Crystal  Case  Method  Remark  Result
gas-phase reaction GeCl₂(OH)₂ + H₂O → GeCl(OH)₃ + HCl  -  transition-state theory with Eckart tunneling on PBE0-D3(BJ)//ωB97X-D3(BJ)  the same calculation in ωB97M-V missed its lab check on rates; part of the path wasn't followed, so the barrier may be higher  log10 of the rate constant in cm³ molecule⁻¹ s⁻¹ (100 °C, high-pressure limit) -21.5; log10 of the rate constant in cm³ molecule⁻¹ s⁻¹ (200 °C, high-pressure limit) -20.0; log10 of the rate constant in cm³ molecule⁻¹ s⁻¹ (300 °C, high-pressure limit) -19.1; log10 of the rate constant in cm³ molecule⁻¹ s⁻¹ (400 °C, high-pressure limit) -18.4
Ga-Zn-O in the amorphous phase (Ga:Zn at. ratio 2:1)  O atom (of a hydroxyl; neighbours Ga at 1.90 Å (which has 4 O), Ga at 1.93 Å (4 O); H at 1.000 Å; 1.0 Å from the defect) at interstitial H (charge +1; as a hydroxyl; nearest metals Ga at 2.4 Å, Zn at 2.5 Å, Ga at 2.5 Å, Ga at 2.6 Å and Zn at 3.3 Å)  LAK with a full core hole on r²SCAN geometries  such values missed their lab check; a learned potential made the glass  shift of the onset of the O K-edge absorption (relative to the same atom without the defect) 2.35 eV; shift of the centroid of the O K-edge absorption (relative to the same atom without the defect) 1.38 eV
O₂ adsorbed on a bare amorphous Al₂O₃ slab  coverage 0.90 per nm², intact  r²SCAN+rVV10  one small patch, and a learned potential made the glass  deformation energy of the surface 0.05 eV; deformation energy of the adsorbate 0.00 eV; interaction energy of the deformed adsorbate and surface -0.31 eV; nonlocal dispersion term of the adsorption energy -0.08 eV; zero-point energy change on adsorption 0.03 eV; highest harmonic wavenumber of the adsorbate 1572 cm-1
H-covered InN(0001)-2×2 with N adatoms  reaction SiH4(g) + H* → SiH3* + H2(g) (exchange with a surface group; the molecule's Si atom gives one of its own H atoms to the leaving group, and takes the surface's) at a surface N adatom, 1.30 nm² cell  transition-state theory on RPBE//r²SCAN+rVV10  not checked against measurements; a higher saddle may lie on the way  log10 of the rate of crossing the barrier in s⁻¹ (from the gas at 1 Torr, per free site, 400 °C) -10.4; log10 of the rate of crossing the barrier in s⁻¹ (from the gas at 1 Torr, per free site, 550 °C) -7.1; log10 of the rate of crossing the barrier in s⁻¹ (from the gas at 1 Torr, per free site, 700 °C) -4.8; log10 of the rate constant of crossing the barrier in s⁻¹ (from an intermediate, 400 °C) -7.7; log10 of the rate constant of crossing the barrier in s⁻¹ (from an intermediate, 550 °C) -3.5; log10 of the rate constant of crossing the barrier in s⁻¹ (from an intermediate, 700 °C) -0.5
S_Ni substitutional defect at the coincidence interface of NiSi₂(111) terminated by Si and TiN(111) terminated by N  one solute atom per 0.88 nm², matched at 7:12 surface cells, rotated by 10.9°, TiN strained by -2.8% and -2.8%  r²SCAN  not checked against measurements; an idealized interface, with no sites tried inside the TiN  segregation energy from a substitutional site in bulk NiSi2 (negative if bound) (most stable site) -3.48 eV
clean GaAs (111)B substrate with the (2×2) surface structure  reaction SiH4(g) → SiH3* + H* (dissociative adsorption) at two atoms of one trimer (bare As and bare As), 1.66 nm² cell  r²SCAN+rVV10  this method missed its lab check on barriers; a lower path may exist; other bonds change too  reverse barrier 0.49 eV
reaction RhCl(PF₃)₂(g) + SiHCl₃(g) → Rh(SiCl₃)(PF₃)₂(g) + HCl(g)  -  PBE0-D3(BJ)//ωB97X-D3(BJ)  not checked against measurements; an atom bridges the metal and another atom in the product  reaction enthalpy at 298 K -1.3 kJ/mol
S vacancy with 2 H atoms added near the interface between amorphous HfO₂ and monolayer MoS₂  1.5 Å into the monolayer MoS2 from interface 1  HSE06+D3(BJ)  one site in one model; its depth differs with its charge  net spin moment (charge state -1) 1 μB; largest Hirshfeld spin of one atom, on Mo (charge state -1) 0.69 μB
one Ca atom inserted into a silicon-rich a-SiN:H network containing 13% hydrogen  mean over cells' lowest sites  r²SCAN  not checked against measurements; the glass is a bond-switching model; a charge between them is left out, as it didn't stay on the guest  transition level above valence band (+2/0) 1.12 eV
RuAl(110)/SiO₂(0001) coincidence interface (α-quartz, O-terminated), P on Ru site  one solute atom per 1.26 nm², matched at 10:6 surface cells, rotated by 0°, SiO2 strained by 1.1% and -1%  r²SCAN  not checked against measurements; an idealized interface, with no sites tried inside the SiO2; the partner has distorted; may not be fully relaxed; the host has moments that may be an artifact; the interface was relaxed in a higher electronic state; the conductor would break within itself first; the fracture surfaces are metastable; the bare oxygen-rich face may have a lower form  free-surface segregation energy from a substitutional site in bulk RuAl (negative if bound) (solute on the RuAl fracture surface) -3.35 eV
wurtzite-phase AlN (0001) layer between two grounded Ti-terminated TiN (111) contacts  8 cation planes thick, rock-salt TiN strained to fit the film, abrupt single-domain model, with 1/3 N added for each outermost cation at its top interface  TASK on r²SCAN+rVV10 geometries  not checked against measurements; such voltages were far off in lab checks, mostly with the wrong sign  built-in voltage (top electron barrier minus bottom, at zero displacement field) 0.72 V
third transition state in the aqueous cleavage of the Si-N bond of Si(CH3)(NH2)2-NHSiH3 (a cluster model of SiCN) by two HF  3 further explicit waters, etchant at 1 mol/L, its parts already together, associative path; at this point: Si-F forms  ωB97M-V/SMD//B3LYP-D4  -  Si-N Wiberg bond order (bond to the leaving group) 0.75; intrinsic atomic orbital charge on the central Si 1.72 e; intrinsic atomic orbital charge on the leaving N -1.20 e; Si-F Wiberg bond order (forming bond) 0.09